Relaxed structures from a DFT study of these cases:
- a Si dangling bond (backed by three C) with Sb in place of the Si near the interface of nitrided SiO2 on the polar faces of 4H-SiC
- a Si dangling bond (backed by three C) near the interface of nitrided SiO2 on the polar faces of 4H-SiC

They can include metastable forms and reference structures, such as a clean host or a free molecule. Learned potentials proposed many of the starting structures, and made any amorphous part.

A periodic cell (C83H2N13O62SbSi121, charge -2), relaxed in r2SCAN:
282
Lattice="11.0972 0 0 -0.4268 11.089 0 -0.4669 -0.38 26.8402" pbc="T T T"
C 7.981 0.702 0.546
C 2.018 2.064 0.718
C 3.287 7.291 0.704
C 0.206 7.952 0.695
C 10.124 2.947 0.8
C 6.336 6.526 0.765
N 5 1.386 0.921
C 1.21 5.062 0.865
N 8.368 8.794 0.889
N 5.396 9.569 0.861
N 2.444 10.251 0.939
N 10.537 10.975 0.904
N 7.083 3.613 0.965
N 4.186 4.291 0.976
N 9.246 5.827 1.004
Si 9.715 1.15 1.317
Si 5.021 7.863 1.29
Si 1.992 8.552 1.341
Si 10.042 9.29 1.306
Si 7.091 10.018 1.257
Si 1.572 0.325 1.373
Si 6.684 1.903 1.365
Si 3.751 2.59 1.371
Si 0.755 3.339 1.427
Si 8.769 4.13 1.443
Si 5.839 4.782 1.44
Si 2.935 5.522 1.434
Si 8.049 7.084 1.415
Si 4.137 10.764 1.375
Si -0.162 6.251 1.477
C 9.677 1.136 3.218
C 4.989 7.778 3.205
C 1.987 8.503 3.236
C 10.121 9.238 3.213
C 7.125 10.036 3.188
C 1.577 0.384 3.254
C 6.704 1.863 3.251
C 3.707 2.595 3.262
C 0.74 3.336 3.295
C 8.826 4.092 3.306
C 5.853 4.833 3.304
C 2.877 5.569 3.299
C -0.125 6.291 3.325
C 7.973 7.061 3.283
C 4.14 10.737 3.258
Si 6.273 0.145 3.875
Si 3.286 0.872 3.889
Si 0.296 1.599 3.888
Si 8.403 2.357 3.879
Si 5.422 3.094 3.901
Si 2.453 3.832 3.914
Si 10.54 4.566 3.921
Si 7.555 5.334 3.922
Si 4.582 6.064 3.909
Si 1.585 6.791 3.903
Si 9.683 7.541 3.906
Si 6.701 8.3 3.865
Si 3.705 9.012 3.864
Si 0.715 9.746 3.876
Si 8.84 10.487 3.852
C 6.279 0.135 5.784
C 3.292 0.871 5.791
C 0.303 1.607 5.781
C 8.415 2.348 5.783
C 5.434 3.093 5.793
C 2.449 3.833 5.799
C 10.551 4.567 5.804
C 7.559 5.323 5.806
C 4.581 6.063 5.798
C 1.589 6.789 5.799
C 9.688 7.535 5.798
C 6.696 8.281 5.774
C 3.713 9.002 5.777
C 0.728 9.734 5.777
C 8.838 10.479 5.759
Si 1.582 0.369 6.399
Si 9.693 1.108 6.394
Si 6.71 1.858 6.413
Si 3.729 2.6 6.412
Si 0.738 3.334 6.406
Si 8.834 4.082 6.404
Si 5.853 4.825 6.424
Si 2.877 5.562 6.415
Si -0.127 6.303 6.41
Si 7.978 7.05 6.421
Si 4.998 7.784 6.421
Si 2.008 8.512 6.419
Si 10.117 9.258 6.414
Si 7.131 9.996 6.407
Si 4.144 10.728 6.413
C 1.584 0.367 8.284
C 9.689 1.107 8.279
C 6.706 1.865 8.308
C 3.732 2.606 8.295
C 0.736 3.339 8.292
C 8.828 4.091 8.281
C 5.849 4.826 8.318
C 2.878 5.565 8.299
C -0.133 6.31 8.291
C 7.979 7.048 8.319
C 4.992 7.782 8.319
C 2.004 8.514 8.321
C 10.117 9.262 8.313
C 7.127 9.997 8.308
C 4.141 10.728 8.316
Si -0.117 -0.103 8.939
Si 7.985 0.632 8.94
Si 4.998 1.369 8.941
Si 2.033 2.083 8.891
Si 10.095 2.841 8.87
Si 7.132 3.597 8.937
Si 1.163 5.096 8.895
Si 9.267 5.808 8.936
Si 4.144 4.331 8.952
Si 6.272 6.553 8.956
Si 3.286 7.285 8.963
Si 0.291 8.025 8.954
Si 8.409 8.775 8.95
Si 5.422 9.499 8.959
Si 2.43 10.236 8.956
C 10.091 2.843 10.72
C 7.987 0.64 10.836
C 4.995 1.373 10.837
C 2.044 2.075 10.754
C 7.139 3.608 10.833
C 1.163 5.11 10.76
C 9.271 5.806 10.839
C 8.409 8.786 10.85
C -0.11 -0.092 10.85
C 4.147 4.333 10.865
C 6.274 6.557 10.859
C 3.276 7.275 10.867
C 0.277 8.025 10.863
C 5.414 9.492 10.865
C 2.422 10.231 10.869
Si 0.733 3.339 11.161
Si 9.705 1.154 11.441
Si 6.704 1.883 11.443
Si 8.868 4.067 11.439
Si 1.596 0.4 11.508
Si 3.704 2.601 11.468
Si 5.866 4.831 11.488
Si 2.841 5.547 11.494
Si -0.121 6.282 11.492
Si 7.99 7.058 11.463
Si 4.979 7.761 11.517
Si 1.981 8.499 11.492
Si 10.114 9.281 11.487
Si 7.117 10.005 11.474
Si 4.136 10.732 11.471
C 0.738 3.32 12.888
C 9.74 1.185 13.343
C 6.678 1.909 13.316
C 8.058 7.01 13.316
C 7.133 10.101 13.347
C 3.687 2.613 13.382
C 8.913 4.04 13.361
C 5.905 4.84 13.409
C 2.812 5.487 13.435
C 4.864 7.693 13.414
C 1.937 8.492 13.385
C 10.104 9.315 13.404
C 4.138 10.717 13.365
C 1.594 0.418 13.503
C -0.11 6.242 13.45
Si 6.252 0.194 13.944
Si 0.361 1.832 13.917
Si 8.412 2.36 13.918
Si 2.212 3.731 13.902
Si -0.368 4.377 13.905
Si 7.68 5.309 13.931
Si 9.707 7.566 13.947
Si 3.647 8.991 13.92
Si 3.334 0.891 14.006
Si 5.417 3.139 13.99
Si 8.823 10.586 13.952
Si 4.523 5.95 14.053
Si 1.571 6.728 14.083
Si 0.702 9.755 14.08
Sb 6.67 8.258 14.489
C 0.736 3.292 15.21
O 3.632 0.972 15.644
O 8.389 2.203 15.568
O 7.979 5.409 15.56
O 3.475 8.962 15.558
O 8.562 10.751 15.603
N 6.302 0.422 15.703
O 4.523 5.68 15.711
N 9.528 7.749 15.678
N 5.37 3.109 15.763
N 0.73 9.436 15.842
N 1.636 6.8 15.877
Si 7.925 0.77 16.194
Si 5.052 1.47 16.295
H 0.719 3.269 16.3
Si 2.129 8.447 16.297
Si 9.009 6.292 16.438
Si 4.999 4.499 16.732
O 10.378 5.429 16.745
Si -0.62 8.765 16.709
Si 0.628 6.259 17.192
O 6.113 5.18 17.718
O 0.038 7.684 17.747
O 7.92 0.887 17.779
O 3.912 3.938 17.848
O 8.238 6.758 17.757
O 2.595 8.434 17.83
O 9.742 9.667 17.845
O 4.902 1.519 17.919
Si 6.881 6.35 18.517
O 1.178 5.663 18.627
O 5.973 7.685 18.689
O 0.287 0.634 18.813
Si 3.994 2.591 18.757
O 2.509 1.993 18.972
Si 10.006 10.464 19.218
Si 7.624 0.398 19.277
O 6.035 10.348 19.328
Si 2.475 8.858 19.365
O 2.087 10.428 19.398
Si 1.719 0.74 19.57
Si 5.547 8.842 19.741
O 9.007 -0.225 19.796
O 7.433 5.813 19.934
Si 0.685 6.385 20.034
O 3.957 8.776 19.996
O 7.407 1.745 20.141
O 10.141 6.223 20.12
O 1.439 7.845 20.107
O 4.618 2.806 20.225
O -0.382 9.808 20.562
Si 8.801 5.529 20.755
O 8.922 3.899 20.87
O 6.236 8.45 21.142
O 1.393 0.876 21.166
Si 7.912 2.716 21.348
O 1.184 5.659 21.398
Si 5.121 2.619 21.748
Si 0.2 10.678 21.831
O 6.54 3.394 21.905
O 5.443 1.079 22.154
O 8.562 6.15 22.216
O 7.59 10.431 22.156
O 8.646 1.839 22.497
Si 6.603 9.21 22.507
O 10.513 0.044 22.771
O 3.974 3.12 22.752
O 1.262 9.918 22.788
Si 8.959 0.331 23.012
Si 1.279 5.79 23.006
O 5.301 9.813 23.24
O 2.323 6.939 23.443
Si 5.281 0.244 23.537
O 1.83 4.381 23.543
Si 7.724 6.611 23.5
O 7.334 8.167 23.453
O 6.392 5.707 23.663
O -0.117 6.124 23.732
O 3.716 0.239 23.85
Si 3.176 3.663 24.045
Si 2.034 10.372 24.154
O 8.608 0.002 24.569
O 4.579 7.319 24.648
O 6.144 0.869 24.771
O 4.199 4.681 24.771
Si 5.29 5.87 24.831
O 8.631 6.535 24.809
Si 2.986 7.532 24.789
O 2.583 9.073 24.912
O 1.499 0.142 25.11
O 2.634 2.533 25.06
Si 10.12 6.047 25.111
O -0.065 2.152 25.193
O 8.272 2.36 25.338
O 9.973 4.461 25.443
Si 7.601 0.861 25.535
Si 1.409 1.657 25.695
Si 9.732 2.906 25.834
O 2.532 6.713 26.114
O -0.291 7.149 26.114
O 6.117 5.893 26.203
H 0.791 4.69 26.615

A periodic cell (C83H2N13O62SbSi121), relaxed in r2SCAN:
282
Lattice="11.0972 0 0 -0.4268 11.089 0 -0.4669 -0.38 26.8402" pbc="T T T"
C 7.985 0.701 0.545
C 2.026 2.058 0.713
C 3.286 7.288 0.696
C 0.207 7.948 0.687
C 10.128 2.939 0.796
C 6.34 6.515 0.756
N 5.004 1.377 0.924
C 1.214 5.058 0.864
N 8.373 8.785 0.888
N 5.404 9.565 0.867
N 2.449 10.249 0.941
N 10.542 10.97 0.897
N 7.093 3.607 0.971
N 4.192 4.284 0.973
N 9.249 5.824 1.006
Si 9.728 1.134 1.309
Si 5.027 7.852 1.282
Si 1.993 8.55 1.333
Si 10.045 9.288 1.296
Si 7.102 10.006 1.255
Si 1.576 0.324 1.361
Si 6.679 1.902 1.352
Si 3.757 2.587 1.363
Si 0.763 3.331 1.425
Si 8.775 4.135 1.431
Si 5.841 4.776 1.436
Si 2.943 5.514 1.427
Si 8.048 7.075 1.405
Si 4.138 10.757 1.362
Si -0.159 6.249 1.466
C 1.577 0.377 3.25
C 9.682 1.133 3.213
C 6.709 1.856 3.243
C 4.993 7.772 3.199
C 1.991 8.497 3.23
C 10.124 9.238 3.21
C 7.127 10.028 3.186
C 4.141 10.732 3.25
C 3.712 2.59 3.259
C 0.745 3.333 3.291
C 8.83 4.087 3.298
C 5.855 4.828 3.302
C 2.881 5.563 3.294
C -0.12 6.287 3.317
C 7.979 7.056 3.279
Si 8.836 10.486 3.846
Si 6.275 0.139 3.879
Si 3.286 0.868 3.892
Si 0.299 1.603 3.884
Si 8.406 2.352 3.889
Si 5.425 3.089 3.899
Si 2.453 3.828 3.912
Si 10.546 4.56 3.921
Si 7.555 5.328 3.922
Si 4.582 6.062 3.906
Si 1.59 6.786 3.908
Si 9.688 7.538 3.906
Si 6.698 8.297 3.861
Si 3.709 9.005 3.865
Si 0.72 9.738 3.874
C 6.275 0.137 5.782
C 3.289 0.872 5.787
C 0.299 1.606 5.776
C 8.411 2.35 5.782
C 5.431 3.093 5.789
C 2.447 3.833 5.795
C 10.548 4.568 5.8
C 7.556 5.324 5.803
C 4.579 6.063 5.793
C 1.586 6.79 5.798
C 9.686 7.536 5.793
C 6.693 8.282 5.771
C 3.71 9.003 5.774
C 0.725 9.735 5.773
C 8.834 10.479 5.754
Si 1.58 0.369 6.397
Si 9.688 1.109 6.392
Si 6.706 1.859 6.415
Si 3.727 2.599 6.41
Si 0.735 3.334 6.405
Si 8.832 4.083 6.405
Si 5.851 4.824 6.421
Si 2.875 5.562 6.414
Si -0.129 6.303 6.409
Si 7.977 7.05 6.419
Si 4.993 7.784 6.419
Si 2.006 8.512 6.42
Si 10.115 9.257 6.411
Si 7.127 9.998 6.407
Si 4.14 10.728 6.413
C 1.583 0.364 8.278
C 9.688 1.104 8.272
C 6.705 1.863 8.305
C 3.732 2.603 8.289
C 0.736 3.336 8.286
C 8.827 4.089 8.278
C 5.847 4.824 8.311
C 2.877 5.562 8.293
C -0.135 6.309 8.286
C 7.979 7.046 8.314
C 4.991 7.778 8.313
C 2.003 8.511 8.319
C 10.115 9.26 8.307
C 7.125 9.995 8.304
C 4.139 10.726 8.312
Si -0.118 -0.106 8.934
Si 7.985 0.63 8.935
Si 4.997 1.367 8.938
Si 2.034 2.078 8.886
Si 10.093 2.838 8.864
Si 7.13 3.595 8.934
Si 4.144 4.327 8.948
Si 1.162 5.095 8.887
Si 9.266 5.806 8.933
Si 0.289 8.022 8.95
Si 8.408 8.773 8.946
Si 6.27 6.549 8.951
Si 3.285 7.28 8.958
Si 5.419 9.494 8.953
Si 2.429 10.235 8.954
C 2.045 2.068 10.748
C 10.087 2.836 10.713
C 1.164 5.105 10.748
C -0.11 -0.097 10.841
C 7.987 0.636 10.832
C 4.992 1.368 10.835
C 7.138 3.602 10.829
C 9.27 5.803 10.835
C 8.41 8.781 10.845
C 4.147 4.329 10.858
C 6.273 6.55 10.851
C 3.276 7.271 10.864
C 0.275 8.018 10.86
C 5.412 9.484 10.859
C 2.422 10.23 10.867
Si 0.732 3.333 11.151
Si 9.709 1.146 11.435
Si 6.7 1.879 11.44
Si 8.868 4.065 11.434
Si 1.589 0.395 11.503
Si 3.704 2.601 11.464
Si 5.865 4.826 11.485
Si 2.841 5.54 11.488
Si -0.12 6.274 11.486
Si 7.985 7.052 11.457
Si 4.984 7.753 11.513
Si 1.978 8.496 11.487
Si 10.114 9.281 11.481
Si 7.116 9.999 11.472
Si 4.139 10.729 11.466
C 0.738 3.324 12.875
C 9.74 1.184 13.336
C 6.681 1.912 13.31
C 8.058 7.005 13.308
C 7.13 10.104 13.342
C 3.689 2.612 13.376
C 8.913 4.037 13.353
C 5.904 4.842 13.403
C 2.812 5.488 13.427
C -0.109 6.244 13.443
C 4.868 7.697 13.413
C 1.94 8.491 13.374
C 10.104 9.313 13.394
C 4.136 10.717 13.358
C 1.592 0.417 13.499
Si 6.253 0.202 13.943
Si 0.364 1.842 13.902
Si 8.412 2.359 13.925
Si 2.21 3.73 13.892
Si -0.367 4.378 13.901
Si 7.683 5.304 13.929
Si 3.643 8.992 13.925
Si 8.821 10.585 13.947
Si 3.334 0.891 14.014
Si 5.42 3.141 13.995
Si 9.708 7.564 13.956
Si 4.52 5.948 14.053
Si 1.573 6.731 14.087
Si 0.704 9.749 14.077
Sb 6.688 8.274 14.474
C 0.738 3.298 15.198
O 3.639 0.974 15.642
O 8.395 2.199 15.567
O 7.977 5.418 15.551
O 3.471 8.97 15.555
O 8.569 10.75 15.592
N 6.305 0.424 15.695
O 4.534 5.68 15.701
N 9.519 7.755 15.674
N 5.374 3.111 15.758
N 0.725 9.435 15.829
N 1.642 6.805 15.869
Si 7.93 0.765 16.2
Si 5.057 1.473 16.303
H 0.723 3.273 16.287
Si 2.127 8.453 16.302
Si 9.011 6.292 16.441
Si 5.006 4.501 16.738
O 10.386 5.431 16.715
Si -0.625 8.77 16.71
Si 0.632 6.258 17.189
O 6.123 5.183 17.71
O 0.038 7.683 17.734
O 7.922 0.876 17.78
O 3.916 3.937 17.843
O 8.247 6.752 17.759
O 2.59 8.446 17.829
O 9.74 9.672 17.84
O 4.909 1.524 17.921
Si 6.889 6.348 18.524
O 1.18 5.662 18.617
O 5.985 7.685 18.686
O 0.303 0.626 18.808
Si 4 2.596 18.764
O 2.518 1.994 18.981
Si 10.015 10.464 19.219
Si 7.631 0.395 19.286
O 6.042 10.344 19.334
Si 2.482 8.858 19.372
O 2.103 10.429 19.414
Si 1.728 0.739 19.578
Si 5.554 8.837 19.743
O 9.019 -0.219 19.801
O 7.442 5.806 19.936
Si 0.693 6.379 20.032
O 3.965 8.763 19.994
O 7.414 1.744 20.144
O 10.151 6.218 20.119
O 1.444 7.839 20.103
O 4.633 2.817 20.226
O -0.375 9.8 20.558
Si 8.812 5.524 20.755
O 8.935 3.897 20.875
O 6.242 8.441 21.145
O 1.393 0.872 21.172
Si 7.926 2.713 21.35
O 1.198 5.651 21.394
Si 5.134 2.62 21.747
Si 0.205 10.668 21.828
O 6.555 3.386 21.917
O 5.441 1.074 22.151
O 8.574 6.15 22.217
O 7.587 10.431 22.159
O 8.662 1.835 22.5
Si 6.604 9.205 22.506
O 10.52 0.022 22.779
O 3.989 3.119 22.757
O 1.268 9.906 22.788
Si 8.968 0.324 23.003
Si 1.296 5.78 22.998
O 5.302 9.806 23.244
O 2.349 6.922 23.443
Si 5.278 0.237 23.528
Si 7.73 6.615 23.493
O 7.338 8.169 23.461
O 1.835 4.372 23.551
O 6.397 5.709 23.663
O -0.097 6.125 23.731
O 3.717 0.23 23.861
Si 3.188 3.661 24.041
Si 2.036 10.359 24.15
O 8.618 0.007 24.57
O 4.59 7.32 24.695
O 6.137 0.864 24.773
O 4.202 4.681 24.782
Si 5.298 5.864 24.829
O 8.636 6.532 24.808
Si 2.993 7.526 24.789
O 2.575 9.062 24.925
O 1.504 0.131 25.117
O 2.65 2.533 25.069
Si 10.126 6.049 25.093
O -0.055 2.157 25.205
O 8.267 2.364 25.345
Si 7.598 0.863 25.512
O 9.98 4.466 25.458
Si 1.423 1.651 25.678
Si 9.732 2.908 25.818
O 2.525 6.704 26.118
O -0.288 7.143 26.117
O 6.134 5.864 26.206
H 0.793 4.684 26.614

A periodic cell (C83H2N13O62SbSi121, charge +2), relaxed in r2SCAN:
282
Lattice="11.0972 0 0 -0.4268 11.089 0 -0.4669 -0.38 26.8402" pbc="T T T"
C 7.981 0.705 0.537
C 2.021 2.061 0.707
C 6.333 6.515 0.743
C 3.277 7.282 0.672
C 0.211 7.942 0.668
C 10.124 2.943 0.787
N 5.001 1.38 0.92
C 1.21 5.057 0.857
N 8.374 8.789 0.885
N 5.402 9.572 0.862
N 2.448 10.256 0.939
N 10.54 10.974 0.895
N 7.089 3.61 0.967
N 4.187 4.284 0.97
N 9.243 5.827 1.004
Si 7.102 10.017 1.237
Si 1.573 0.332 1.346
Si 9.721 1.142 1.292
Si 6.678 1.904 1.337
Si 3.751 2.588 1.348
Si 5.026 7.865 1.267
Si 1.992 8.567 1.323
Si 10.043 9.297 1.282
Si 4.137 10.766 1.35
Si 0.758 3.33 1.412
Si 8.772 4.135 1.417
Si 5.835 4.775 1.425
Si 2.938 5.509 1.416
Si 8.047 7.081 1.394
Si -0.163 6.245 1.454
C 1.577 0.379 3.244
C 9.682 1.134 3.205
C 6.707 1.857 3.236
C 4.989 7.773 3.187
C 1.993 8.495 3.219
C 10.126 9.237 3.203
C 7.126 10.03 3.178
C 4.141 10.735 3.244
C 3.71 2.592 3.253
C 0.742 3.334 3.285
C 8.828 4.089 3.291
C 5.852 4.829 3.296
C 2.878 5.564 3.288
C -0.123 6.288 3.31
C 7.974 7.058 3.274
Si 8.831 10.493 3.835
Si 6.273 0.145 3.87
Si 3.283 0.873 3.884
Si 0.295 1.608 3.874
Si 8.402 2.356 3.879
Si 5.421 3.091 3.89
Si 2.449 3.829 3.903
Si 10.542 4.561 3.911
Si 7.552 5.329 3.912
Si 4.578 6.064 3.896
Si 1.586 6.786 3.899
Si 9.686 7.539 3.897
Si 6.696 8.303 3.852
Si 3.708 9.013 3.858
Si 0.717 9.746 3.866
C 8.835 10.478 5.746
C 6.275 0.137 5.776
C 3.29 0.872 5.783
C 0.3 1.605 5.77
C 8.411 2.349 5.776
C 5.432 3.093 5.784
C 2.447 3.833 5.79
C 10.548 4.567 5.794
C 7.556 5.324 5.797
C 4.579 6.063 5.787
C 1.586 6.79 5.792
C 9.685 7.536 5.787
C 6.692 8.282 5.765
C 3.71 9.003 5.768
C 0.726 9.733 5.768
Si 1.583 0.369 6.392
Si 9.69 1.107 6.385
Si 6.708 1.858 6.409
Si 3.729 2.598 6.405
Si 0.738 3.333 6.398
Si 8.834 4.082 6.398
Si 5.853 4.822 6.415
Si 2.877 5.56 6.408
Si -0.127 6.3 6.403
Si 7.978 7.046 6.412
Si 4.995 7.78 6.414
Si 2.009 8.509 6.417
Si 10.116 9.254 6.405
Si 7.128 9.995 6.401
Si 4.143 10.726 6.408
C 1.583 0.364 8.276
C 9.689 1.103 8.268
C 6.705 1.864 8.301
C 3.733 2.604 8.287
C 0.736 3.336 8.282
C 8.826 4.09 8.273
C 5.847 4.824 8.307
C 2.878 5.563 8.29
C -0.135 6.309 8.281
C 7.979 7.046 8.309
C 4.991 7.778 8.309
C 2.004 8.511 8.318
C 10.116 9.26 8.303
C 7.126 9.995 8.3
C 4.14 10.727 8.309
Si -0.116 -0.108 8.934
Si 7.987 0.628 8.933
Si 5 1.364 8.939
Si 2.037 2.078 8.887
Si 10.095 2.836 8.861
Si 7.133 3.593 8.933
Si 4.148 4.326 8.948
Si 1.167 5.093 8.886
Si 9.27 5.803 8.931
Si 6.273 6.546 8.949
Si 8.412 8.77 8.944
Si 3.289 7.278 8.958
Si 0.292 8.019 8.951
Si 5.422 9.492 8.951
Si 2.432 10.233 8.955
C 10.087 2.836 10.709
C 1.166 5.107 10.746
C -0.108 -0.098 10.84
C 7.988 0.636 10.83
C 4.993 1.368 10.832
C 2.048 2.065 10.751
C 7.14 3.603 10.827
C 9.274 5.801 10.832
C 6.274 6.549 10.849
C 8.412 8.781 10.841
C 4.149 4.329 10.856
C 3.278 7.271 10.864
C 0.275 8.017 10.857
C 5.414 9.484 10.856
C 2.423 10.23 10.865
Si 0.726 3.34 11.153
Si 9.709 1.149 11.441
Si 6.698 1.884 11.446
Si 8.865 4.067 11.441
Si 1.587 0.396 11.515
Si 3.704 2.605 11.473
Si 5.864 4.827 11.491
Si 2.84 5.541 11.496
Si -0.121 6.277 11.493
Si 7.984 7.054 11.454
Si 4.983 7.756 11.515
Si 1.975 8.497 11.493
Si 10.114 9.283 11.488
Si 7.115 10.003 11.47
Si 4.136 10.732 11.473
C 0.747 3.318 12.876
C 9.745 1.183 13.336
C 6.685 1.91 13.31
C 8.071 6.994 13.302
C 7.135 10.106 13.341
C 3.695 2.611 13.377
C 8.921 4.032 13.353
C 5.909 4.839 13.402
C 2.816 5.485 13.428
C -0.103 6.238 13.444
C 4.871 7.694 13.418
C 1.943 8.488 13.373
C 10.108 9.311 13.394
C 4.14 10.715 13.358
C 1.596 0.413 13.5
Si 0.366 1.84 13.911
Si 8.414 2.357 13.937
Si 2.213 3.729 13.902
Si -0.363 4.376 13.915
Si 7.685 5.298 13.938
Si 3.639 8.994 13.935
Si 6.252 0.205 13.955
Si 3.335 0.891 14.026
Si 5.423 3.14 14.01
Si 9.714 7.566 13.967
Si 8.826 10.587 13.957
Si 4.522 5.942 14.068
Si 1.576 6.731 14.102
Si 0.706 9.745 14.09
Sb 6.701 8.273 14.445
C 0.739 3.296 15.202
O 3.643 0.974 15.644
O 8.398 2.195 15.572
O 7.972 5.423 15.551
O 3.468 8.971 15.558
O 8.567 10.748 15.593
N 6.307 0.423 15.697
O 4.539 5.677 15.704
N 9.502 7.761 15.675
N 5.378 3.111 15.763
N 0.723 9.428 15.83
N 1.646 6.802 15.87
Si 7.932 0.764 16.217
Si 5.059 1.474 16.318
H 0.721 3.27 16.29
Si 2.128 8.45 16.319
Si 9.009 6.291 16.451
O 10.39 5.432 16.69
Si -0.631 8.774 16.721
Si 5.01 4.501 16.756
Si 0.633 6.251 17.194
O 6.128 5.186 17.714
O 0.035 7.677 17.726
O 7.916 0.874 17.79
O 3.913 3.933 17.841
O 8.246 6.751 17.763
O 2.595 8.433 17.837
O 9.736 9.675 17.841
O 4.912 1.526 17.928
Si 6.888 6.351 18.541
O 1.178 5.653 18.614
O 5.987 7.689 18.684
O 0.303 0.621 18.81
Si 3.995 2.596 18.776
O 2.518 1.987 18.979
Si 10.014 10.464 19.229
Si 7.626 0.393 19.303
O 6.036 10.345 19.339
Si 2.484 8.852 19.384
O 2.101 10.421 19.405
Si 1.729 0.732 19.581
O 9.015 -0.225 19.805
Si 5.554 8.836 19.751
O 7.445 5.808 19.946
Si 0.695 6.369 20.037
O 3.966 8.755 20.002
O 10.154 6.212 20.119
O 1.441 7.83 20.101
O 7.414 1.746 20.153
O 4.633 2.829 20.229
O -0.374 9.792 20.56
Si 8.817 5.525 20.764
O 8.936 3.899 20.887
O 6.249 8.437 21.147
O 1.4 0.86 21.175
Si 7.927 2.716 21.36
O 1.207 5.636 21.392
Si 5.134 2.624 21.751
Si 0.205 10.66 21.83
O 6.554 3.386 21.928
O 5.427 1.074 22.148
O 8.584 6.161 22.224
O 7.578 10.438 22.163
O 8.664 1.838 22.511
Si 6.601 9.208 22.507
O 10.522 0.019 22.78
O 3.989 3.127 22.761
O 1.264 9.895 22.794
Si 8.972 0.325 23.001
Si 1.306 5.776 22.993
O 5.292 9.803 23.241
O 2.364 6.918 23.435
Si 5.269 0.234 23.522
Si 7.733 6.628 23.492
O 7.333 8.179 23.472
O 1.832 4.375 23.571
O 6.403 5.717 23.665
O -0.085 6.138 23.728
O 3.712 0.225 23.875
Si 3.191 3.663 24.044
Si 2.03 10.355 24.152
O 8.626 0.013 24.574
O 4.591 7.32 24.728
O 6.132 0.863 24.769
O 4.204 4.683 24.795
Si 5.302 5.862 24.824
O 8.641 6.547 24.814
Si 2.994 7.53 24.777
O 2.56 9.056 24.941
O 1.498 0.127 25.125
O 2.655 2.533 25.078
Si 10.129 6.052 25.075
O -0.056 2.163 25.2
O 8.259 2.376 25.345
Si 7.594 0.87 25.492
O 9.983 4.476 25.461
Si 1.421 1.652 25.663
Si 9.729 2.914 25.801
O 2.517 6.699 26.117
O -0.279 7.155 26.112
O 6.142 5.863 26.208
H 0.788 4.68 26.607
